First-principles data

At the r2SCAN+rVV10 level, the (-111) surface of Se5S (space group P1) shows a surface energy of 0.21 J/m2. According to r2SCAN, a (10-10)-oriented thallium niobate surface (space group R3m, no. 160) has a surface energy of 0.48 J/m2. According to r2SCAN, the (312) surface of CuSi2P3 (space group Imm2) has a surface energy of 0.99 J/m2. According to r2SCAN, the (10-1) surface of TaPt3 (space group P21/m) has a surface energy of 2.10 J/m2. According to r2SCAN, a (100)-oriented BiO3Sb surface (space group P21/c, no. 14) has a surface energy of 0.15 J/m2. At the r2SCAN+rVV10 level, a (110)-oriented As42MoOsRe16 surface (space group Cm, no. 8) shows a surface energy of 1.13 J/m2. At the r2SCAN level, a (01-15)-oriented GaInO3 surface (space group R-3, no. 148) shows a surface energy of 1.39 J/m2. According to r2SCAN+rVV10, the (120) surface of Cs2CdTe2 (space group Ibam) has a surface energy of 0.23 J/m2. At the r2SCAN level, a (201)-oriented CoLuSi surface (space group Pnma, no. 62) shows a surface energy of 1.79 J/m2. According to r2SCAN+rVV10, a (100)-oriented surface of insizwaite (platinum dibismuthide) has a surface energy of 0.81 J/m2. At the r2SCAN level, a (0001)-oriented ordered In0.5Ga0.5Te surface (space group P63mc, no. 186) shows a surface energy of 0.03 J/m2. According to r2SCAN, the (001) surface of TiTaN2 (space group P4/mmm) has a surface energy of 1.48 J/m2. According to r2SCAN+rVV10, the (0001) surface of Hf2TaSe6 (space group P-31m) has a surface energy of 0.18 J/m2. According to r2SCAN, a (20-1)-oriented Cu2Hf3Pt3Sc2Sn5 surface (space group C2, no. 5) (remark: may be polar) has a surface energy of 1.82 J/m2. At the r2SCAN level, the (101) surface of Re5Ge3 (space group I4/mcm) shows a surface energy of 0.98 J/m2. At the r2SCAN level, a (210)-oriented GeHfNi surface (space group Pnma, no. 62) (spin-paired calculation) shows a surface energy of 1.87 J/m2.